IrAl [Pm-3m], I trapped at a vacancy of Ir, I next to 8 Al and 6 Ir; PBEsol on rescaled r²SCAN geometries (remark: not checked against measurements; the real crystal is probably full of vacancies, unlike this ideal one; the small cell strains the interstitial, raising its energy); vacancy trapping energy of interstitial iodine neglecting zero-point energy (positive when trapping is favorable): 6.43 eV; vacancy trap binding energy for the iodine interstitial (attraction positive, r2SCAN ZPVE included): 6.44 eV
initially bare HfN(100), after adsorbing 14.7 F per nm², 0.81 nm² cell; r²SCAN+rVV10 (remark: a rebuilt layer, which a real surface needn't reach; r2SCAN+rVV10's magnetism here may be an artefact); average Bader atomic charge before the modification, for lifted surface Hf bonded to 6 of the added F: 2.04 e; average Bader charge after modification on lifted surface Hf bonded to 6 added F: 2.84 e; average length of the intact Hf–N back bonds before surface modification (lifted surface Hf bonded to 6 added F): 2.263 Å; average post-modification Hf–N bond distance over the unbroken backbonds of lifted surface Hf coordinated to 6 added F: 2.543 Å